Computed values

Within r2SCAN, the (001) face of actinium niobium oxide AcNbO<sub>4</sub> [I4<sub>1</sub>/a, No. 88] is found to have a semilocal electron affinity of 2.16 eV and a semilocal ionisation energy of 7.12 eV.
Within r2SCAN, the (11-2) face of tantalum molybdenum silicide Ta<sub>11</sub>MoSi<sub>24</sub> [C2, No. 5] is found to have a surface energy of 2.09 J/m2.
VFe<sub>14</sub>Ga intermetallic [Cmmm, No. 65] was studied in r2SCAN, where its formation energy equals -0.06 eV/atom.
Within r2SCAN, the cadmium gallium oxide Cd<sub>2</sub>Ga<sub>2</sub>O<sub>5</sub> [Pbca, No. 61] is found to have a volume of 12.1 Å³/atom.
Within r2SCAN, the (110) face of MnCo<sub>5</sub>Al<sub>4</sub> intermetallic [P4/mmm, No. 123] is found to have a surface energy of 2.30 J/m2.
Within r2SCAN, TaZn<sub>7</sub>Ge<sub>8</sub>As<sub>12</sub>P<sub>4</sub> [P1, No. 1] is found to have a volume of 22.2 Å³/atom.
Within r2SCAN, TlAgCd2Se4 [I-42m] is found to have a formation energy of -0.50 eV/atom.
SnSeS [P2<sub>1</sub>/c, No. 14] was studied in r2SCAN+rVV10, where its net magnetic moment equals 0.00 μB/atom.
A neutral missing N atom (VN) in scandium zinc nitride Sc<sub>2</sub>ZnN [P4/nmm, No. 129] was studied in r2SCAN, where its change of the net moment by a vacancy equals 0.40 μB.
LuBiO4 [P4212] was studied in r2SCANh, where its computed least direct gap equals 2.07 eV and its density equals 9.92 g/cm³.
the strontium aluminum germanide Sr<sub>2</sub>AlGe<sub>3</sub> [P3m1, No. 156] was studied in r2SCAN, where its density equals 4.54 g/cm³, its energy above competing phases equals 51 meV/atom, its cohesive energy equals 3.67 eV/atom and its states at Fermi level equals 0.31 per eV per atom.
the manganese beryllium silicide MnBe<sub>2</sub>Si [R3m, No. 160] was studied in PBEsol (remark: the magnetic order is undecided), where its net magnetic moment equals 0.26 μB/atom.
Within r2SCAN, the (0001) face of calcium tin selenide CaSnSe<sub>2</sub> [R-3m, No. 166] (remark: may be polar) is found to have a surface energy of 1.55 J/m2.
Within r2SCAN, the (21-30) face of Zr<sub>2</sub>V<sub>3</sub>Ni intermetallic [P6<sub>3</sub>/mmc, No. 194] is found to have a surface energy of 2.14 J/m2.
Within r2SCAN, ordered Hg<sub>0.5</sub>Zn<sub>0.5</sub>Se [I-42d, No. 122] is found to have a binding energy of a hydrogen-like donor of 2.4 meV, an orbital radius of a hydrogen-like donor of 180.7 Å and a static permittivity that screens a point charge of 16.6.
Within HSEsol, ordered Cd<sub>0.8</sub>Zn<sub>0.2</sub>O [R3m, No. 160] is found to have a net magnetic moment of 0.00 μB/atom.
The (120) face of molybdenum rhodium boride Mo<sub>2</sub>RhB<sub>2</sub> [Pnnm, No. 58] was studied in r2SCAN, where its surface energy equals 3.05 J/m2.
Within QSGW, ordered Hg<sub>0.4</sub>Cd<sub>0.4</sub>Zn<sub>0.2</sub>Te [I-4m2, No. 119] is found to have a computed band gap of 1.23 eV.
Cu9Al27As18Se17S [Pmm2] was studied in r2SCANh, where its volume equals 22.1 Å³/atom.
the cesium hafnium tungsten oxide Cs<sub>2</sub>HfW<sub>3</sub>O<sub>12</sub> [R-3m, No. 166] was studied in r2SCAN, where its net magnetic moment equals 0.00 μB/atom.
LiPr<sub>2</sub>(CN<sub>2</sub>)<sub>2</sub>F<sub>3</sub> [C2/c, No. 15] was studied in r2SCAN+rVV10, where its shear modulus equals 44 GPa and its Young's modulus equals 116 GPa.
Li<sub>2</sub>PbGeS<sub>4</sub> [I-42m, No. 121] was studied in r2SCAN, where its net magnetic moment equals 0.00 μB/atom.
the titanium vanadium nitride TiV<sub>2</sub>N [P4/nmm, No. 129] was studied in r2SCAN, harmonic, where its lowest optical phonon at Γ (negative if imaginary) by r2SCAN equals 117 cm⁻¹, its highest phonon at Γ without the LO shift by r2SCAN equals 596 cm⁻¹, its lowest phonon among the waves that double the cell (negative if imaginary) by r2SCAN equals 46 cm⁻¹, its most imaginary phonon (negative, or 0 if there is none) by r2SCAN equals 0 cm⁻¹, its top of the phonon spectrum by r2SCAN equals 608 cm⁻¹ and its mean phonon frequency by r2SCAN equals 315 cm⁻¹.
Within r2SCAN, Ge3P4 [P-43m] is found to have a volume of 20.5 Å³/atom.
The (011) face of Ho<sub>2</sub>Co<sub>2</sub>Ga intermetallic [Immm, No. 71] was studied in r2SCAN, where its work function equals 3.91 eV.
the tantalum vanadium boride Ta<sub>2</sub>VB<sub>4</sub> [Immm, No. 71] was studied in r2SCAN, where its shear modulus equals 221 GPa and its Young's modulus equals 530 GPa.
the tantalum chromium nitride Ta<sub>3</sub>Cr<sub>3</sub>N [Fd-3m, No. 227] was studied in r2SCAN, where its shear modulus equals 141 GPa and its Young's modulus equals 358 GPa.
Within r2SCAN, Ni<sub>3</sub>Pt<sub>4</sub> intermetallic [R3, No. 146] is found to have a net magnetic moment of 0.60 μB/atom.
Within r2SCAN, B2 iron rhodium [Pm-3m, No. 221] is found to have a net magnetic moment of 2.21 μB/atom. In the lab, it shows a saturation moment per atom of 1.85 μB (CsCl-type, polycrystal, 52.0 at.% Rh; high-temperature ferromagnetic phase, extrapolated to 0 K, magnetization).
Within r2SCAN, the platinum phosphide Pt<sub>5</sub>P<sub>2</sub> [C2/c, No. 15] is found to have a computed band gap of 0.00 eV.
The (11-20) face of strontium zinc arsenide SrZn<sub>2</sub>As<sub>2</sub> [P-3m1, No. 164] was studied in r2SCAN, where its adsorption energy of whole H2 in r2SCAN equals -0.10 eV.
Within r2SCAN+rVV10, Ag<sub>8</sub>Hg<sub>3</sub>Sn<sub>4</sub>NbSe<sub>16</sub> [P1, No. 1] is found to have a formation energy of -0.26 eV/atom.